r2SCAN on r2SCAN+rVV10 geometries gives a surface Si atom (bonded to O and 2 N, and to O of the adsorbate; 1.5 Å below the adsorbate-free surface's top heavy atom) beside reacted O2 (split into O (on N) and O (on Si)) on amorphous Si2N2O surface bearing 1.7 NH2, 3.4 OH and 3.4 NH nm⁻² (surface concentration Γ = 0.85 nm⁻²) (remark: one small patch, and a learned potential made the glass; the surface is metastable, as it has a lower form; other products may be lower) a Bader charge on Si in the ground state of 3.16 e and a Si Bader charge (core-hole state, incl. hole charge) of 3.27 e.
r2SCAN on HSE06 geometries gives a nearest-neighbor Ca_Al–Li_Al pair in wurtzite AlN (charge -2, spin 1/2, about Cs symmetry, nucleus: N with 4 Al at 1.86 to 1.92 Å, 2.81 Å from the atom with the most spin, mean of 2 alike) (remark: in a test radical the isotropic part was over 25% off the all-electron value) an isotropic hyperfine parameter A_iso of ¹⁴N of 3.52 MHz and a nitrogen-14 anisotropic hyperfine parameter (A∥ − a)/2 of 2.03 MHz.